Calculated properties

formula & system & theory & remark & Fermi level above the amorphous InGaZnO4 VBM at which charge states +4 and 0 have equal formation energy [eV] \\
\hline
an O vacancy with added 2 H near the interface of amorphous SiO2 on amorphous InGaZnO4 (model 2) & 5.7 Å into the amorphous SiO2 from interface 2 & r2SCAN meta-GGA & one site in one model; the passivant doesn't stay bonded at the defect; includes a wider rearrangement of the stack; an unsure charge correction; the same calculation in HSE06 missed its lab check & 1.29 \\